First-principles data

ordered HgSe0.5S0.5 (#115) | RPBE+D3 | ΔE_mix vs. F-43m HgS and F-43m HgSe: 4.431 meV/atom
ordered HgSe0.25S0.75 (#215) | r²SCAN (remark: doubtful: it includes the strain energy of another functional's geometry) | ΔE_mix vs. F-43m HgS and F-43m HgSe: 3.717 meV/atom